{"compound": "Sc2Co2Zn (100)", "space_group": "Immm", "system": "film 9.8 angstroms in thickness", "method": "rev-vdW-DF2", "theoretical band gap [eV]": 0.00}
{"compound": "Mg2Ga", "space_group": "P63/mmc", "system": "Ca substituting for Mg, 1 in 36", "method": "WC", "remark": "doubtful: it includes the strain energy of another functional's geometry", "substitution energy [eV]": -0.82}
{"compound": "Mo4GaGeC2", "space_group": "P-6m2", "method": "DFT-LDA", "density of states within about 0.2 eV of the Fermi level [states/eV per atom]": 0.533}
{"compound": "Y6ScAlN8", "space_group": "R-3m", "method": "HSE", "theoretical widest gap near the Fermi level [eV]": 1.134, "theoretical gap between filled and empty levels [eV]": 1.134}
{"compound": "YSc6InN8", "space_group": "C2/m", "method": "GW (G0W0 from r²SCAN)", "theoretical widest gap near the Fermi level [eV]": 1.280, "theoretical gap between filled and empty levels [eV]": 1.280}
{"compound": "zinc-blende beryllium oxide (110)", "system": "film 5.4 angstroms in thickness", "method": "LAK", "theoretical band gap [eV]": 6.29, "experimental value": "bulk BeO (P63mc): band gap = 10.6 eV"}
{"compound": "YScIrZn (110)", "space_group": "F-43m", "system": "film 7.1 angstroms in thickness", "method": "optB88-vdW", "remark": "doubtful: it includes the strain energy of another functional's geometry", "surface energy [J/m²]": 1.47}
{"compound": "MgNi2AsO6", "space_group": "R3", "system": "Co substituting for Ni (site 2 of 2), 1 in 8", "method": "r²SCAN", "density of states within about 0.4 eV of the Fermi level [states/eV per atom]": 0.190, "spin polarisation near the Fermi level [%]": 94.77, "net spin moment of the cell [μB]": 11, "largest spin moment on one atom [μB]": 1.527}